First-principles data

H-terminated Si(111), reaction SiCl2(g) + H* → SiHCl2* (insertion in a surface bond) at a surface Si atom, surface supercell of 1.15 nm² by ωB97M-V//r²SCAN+rVV10 (remark: not checked against measurements) → activation barrier (from the adsorbed state) 0.60 eV, transition-state energy (relative to the separated reactants) 0.32 eV, reverse barrier 2.04 eV, overall barrier (largest rise from any state to a later one) 0.60 eV
amorphous HfO2 with 6.7 OH per 100 Å² of surface, reaction O-H* + Hf(OtBu)4 → O-Hf(OtBu)3* + tBuOH (Hf(OtBu)4 = tetrakis(tert-butoxo)hafnium) at a full inhibitor layer of acetylacetone (enol) (bound by Hacac + OH* → C5H7O2* + H2O; 3.3 per nm²), supercell area of 1.19 nm² by r²SCAN+rVV10 (remark: not checked against measurements; crowded by its periodic images; from a constrained structure, not a true saddle; one patch of a glass that a learned potential made) → activation barrier (from the adsorbed state) 4.14 eV
H-terminated Ge(001)-(2×1) under +1.5% in-plane strain, reaction H* + H* → H2(g) (recombinative desorption) with one atom from each of two neighbouring top atoms that aren't dimerised (GeH-H and GeH-H), surface supercell of 2.64 nm² by rev-vdW-DF2//r²SCAN+rVV10 (remark: r2SCAN+rVV10 missed its lab check on barriers; a lower path may exist) → activation barrier 1.80 eV, reverse barrier (from the adsorbed products) 1.93 eV
H-terminated Si(001)-(2×1) under −1.5% in-plane strain, reaction Sn (second layer) + Si (top layer) → Sn (top layer) + Si (second layer) (direct exchange between the top two layers; the two bonded atoms swap places directly, with no adatom or vacancy to help), surface supercell of 2.29 nm² by HSE06-D3(BJ)//r²SCAN+rVV10 (remark: not checked against measurements) → activation barrier 3.18 eV, reverse barrier 3.19 eV
(101) surface of α-cristobalite SiO2 at a coverage of 4.9 NH2 nm⁻², reaction NH2* + BuSH → SBu* + NH3 (BuSH = butanethiol), supercell area of 1.63 nm² by optB88-vdW//r²SCAN+rVV10 (remark: r2SCAN+rVV10 missed its lab check on barriers; a higher saddle may lie on the way; the slab has a lower form; the surface is metastable, as it has a lower form) → activation barrier (from the adsorbed state) 1.03 eV, transition-state energy (relative to the separated reactants) 0.23 eV
H/Si0.5Ge0.5(100)-(2×1) (two H per dimer, one on each atom), reaction Si-H* + Ru(tmm)(CO)3 → Si-Ru(CO)3(tmm·H)* (Ru(tmm)(CO)3 = tricarbonyl(trimethylenemethane)ruthenium), supercell area of 1.22 nm² by r²SCAN+rVV10 (remark: this method missed its lab check on barriers; from a constrained structure, not a true saddle; one random arrangement of the alloy) → activation barrier (from the adsorbed state) 1.65 eV, transition-state energy (relative to the separated reactants) 1.22 eV
Al(111) with a terrace Cl density of 3.6 per nm², etch step *AlCl2 + *Cl → AlCl3(g) (the Al is an adatom, and takes Cl from the terrace), cell area 1.10 nm² by RPBE//r²SCAN+rVV10 (remark: not checked against measurements) → activation barrier 0.08 eV, overall barrier (largest rise from any state to a later one, desorption included) 0.31 eV
hydroxylated m-ZrO2(-111) slab carrying 4.5 bridging OH per nm², reaction C4H9O2* + H2O → C4H10O2 + OH* at a full inhibitor layer of butanal (bound by butanal + H* → C4H9O*; 3.0 per nm²), supercell area of 1.33 nm² by optB88-vdW//r²SCAN+rVV10 (remark: r2SCAN+rVV10 missed its lab check on layers' densities and losses; a higher saddle may lie on the way) → activation barrier (from the adsorbed state) 1.26 eV, transition-state energy (relative to the separated reactants) 0.02 eV
amorphous Si2N2O with 1.7 NH2, 3.4 OH and 3.4 NH per nm², etch step (*NH)2(*O)SiF + HF(g) → (*NH)2SiF2 + *OH (HF breaking the Si-O back bond), at the Si that starts bonded to F at 1.59, O at 1.64, N at 1.69 and N at 1.71 Å, whose 1.64 Å bond breaks, 1.18 nm² cell by HSE06-D3(BJ)//r²SCAN+rVV10 (remark: r2SCAN+rVV10 missed its lab check on barriers; its edge-sharing tetrahedra may be unusually reactive; one patch of a glass that a learned potential made; one site of one small amorphous model; the surface is metastable, as it has a lower form) → activation barrier (from the adsorbed state) 1.45 eV, transition-state energy (relative to the separated reactants) 1.04 eV, reverse barrier 1.65 eV
otherwise H-covered 4H-SiC(0001), reaction NH2* → NH* + H* (decomposition of an adsorbed fragment; the group's H moves to a surface Si atom that is two bonds from its site) at two neighbouring top atoms (Si-NH2 and bare Si), 0.98 nm² cell by ωB97M-V//r²SCAN+rVV10 (remark: r2SCAN+rVV10 missed its lab check on barriers) → activation barrier 1.90 eV, reverse barrier 0.90 eV
clean Si0.75Ge0.25(001)-(2×1) strained to Si (−1.0%), reaction GeH4(g) → GeH3* + H* (dissociative adsorption) at the two atoms of one dimer (bare Ge and bare Ge), surface supercell of 2.36 nm² by RPBE//r²SCAN+rVV10 (remark: r2SCAN+rVV10 missed its lab check on barriers; one random arrangement of the alloy) → activation barrier (from the adsorbed state) 0.62 eV, transition-state energy (relative to the separated reactants) 0.75 eV, reverse barrier 1.76 eV, overall barrier (largest rise from any state to a later one) 0.75 eV
AlN (10-10) surface, NH2:Al = 1:1 and H:N = 1:1 in the top layer, NH2 on Al and H on N, reaction N-H* + N-AlMe2* → (N)2AlMe* + CH4 (later ligand exchange; following N-H* + AlMe3 → N-AlMe2* + CH4; the grafted Al is bonded to one N and one NH2 of the surface), surface supercell of 0.93 nm² by RPBE//r²SCAN+rVV10 (remark: r2SCAN+rVV10 missed its lab check on barriers; a higher saddle may lie on the way; a lower path may exist) → activation barrier 1.51 eV, reverse barrier (from the adsorbed products) 1.42 eV
β-Si3N4(0001) surface with 6.0 NH2 groups and 6.0 NH groups per nm², etch step (*N)2(*NH)SiH + H2O(g) → (*N)2(*NH)Si(OH) + H2(g) (H2O replacing H), in-plane cell area of 1.50 nm² by rev-vdW-DF2//r²SCAN+rVV10 (remark: r2SCAN+rVV10 missed its lab check on barriers) → activation barrier (from the adsorbed state) 2.04 eV, transition-state energy (relative to the separated reactants) 1.49 eV, reverse barrier (from the adsorbed products) 2.83 eV
amorphous TiO2 with 4.1 OH per 100 Å² of surface, reaction C6H6N* + H2O → aniline + OH* at a full inhibitor layer of aniline (bound by aniline + OH* → C6H6N* + H2O; 2.7 per nm²), supercell area of 1.46 nm² by optB88-vdW//r²SCAN+rVV10 (remark: r2SCAN+rVV10 missed its lab check on layers' densities and losses; a lower path may exist; one patch of a glass that a learned potential made) → activation barrier (from the adsorbed state) 0.52 eV, transition-state energy (relative to the separated reactants) -0.16 eV
clean (100) surface of TiN, reaction Mo(MeCp)(CO)2(NO) → O* + C8H7MoNO2* (Mo(MeCp)(CO)2(NO) = dicarbonyl(methylcyclopentadienyl)(nitrosyl)molybdenum) at a full inhibitor layer of acetylacetone (enol) (bound by Hacac → C5H7O2* + ½ H2; 3.4 per nm²), supercell area of 1.78 nm² by optB88-vdW//r²SCAN+rVV10 (remark: not checked against measurements; its electronic state is in doubt) → activation barrier (from the adsorbed state) 1.86 eV
otherwise hydrogen-terminated Ge(110) surface, reaction Cl* + H* → HCl(g) (recombinative desorption) at two bonded surface atoms (Ge-Cl and Sn-H), surface supercell of 1.36 nm² by HSE06-D3(BJ)//r²SCAN+rVV10 with a ωB97M-V cluster correction (remark: r2SCAN+rVV10 missed its lab check on barriers) → activation barrier 2.09 eV, reverse barrier (from the adsorbed products) 0.59 eV